Compound & Space group & System & Theory & Remark & Result & expt. \\
\hline
CrMn4Co10Si5 & R-3m & - & PBE & - & unit cell dimension a 3.979 Å; c 48.73 Å & - \\
alpha-LiH₂N & I-4, tetragonal & - & HSE06@PBE & - & theoretical minimum direct band gap 5.059 eV & - \\
V6As5P & P-62m & at 6 GPa & r2SCAN & - & D(E) averaged from about 0.4 eV below to about 0.4 eV above E_F 0.602 states/eV per atom & - \\
VWO₅ & I4mm, tetragonal & - & LDA & doubtful: it includes the strain energy of another functional's geometry & formation enthalpy -2.36 eV per atom & - \\
ScGaN₂ & C2/m, monoclinic & using the ScAlN₂ cell parameters & PBE & - & theoretical energy band gap 1.44 eV & - \\
Mo₂S₃Se & - & 2D sheet, +0.5% in-plane biaxial strain & Stillinger-Weber (force field) & - & energy relative to the unstrained structure 0.588 meV/atom; average in-plane stress (tensile positive) 0.637 N/m & - \\
YAlO3 & Imma & - & PBEsol & - & formation enthalpy -3.41 eV per atom & YAlO3 (perovskite, Pnma): formation enthalpy -1813.4 kJ/mol, or -3.7589 eV/atom (298 K) \\
Mg₂Zn₅O₇ & R3m, rhombohedral & biaxial ε_∥ = -0.5%, (10-10) plane & r2SCAN & - & energy relative to the unstrained structure 0.380 meV/atom; average in-plane stress (tensile positive) -0.974 GPa & - \\
GaSc₂BN₄ & P3m1, trigonal & using the GaAl₂BN₄ cell parameters & PBEsol & - & theoretical energy band gap 2.30 eV & - \\
CuIn5S4Se4 & Cmm2 & -4.5% uniaxial strain along [010], other dimensions held & r2SCAN & - & energy relative to the unstrained structure 12.25 meV/atom; tension-positive uniaxial stress -3.328 GPa & - \\
Hg₃PAs & P-6m2, hexagonal & using the Cd₃PAs cell parameters & PBEsol & - & mean nearest-neighbour (NN) spacing 2.570 Å; average Hg-site bond length (first coordination sphere) 2.706 Å & - \\
FeCo₂Pt & P2/m, monoclinic & [010]–[100] shear strain: +2.25% & revTPSS & - & net spin moment 1.64 μB per atom & - \\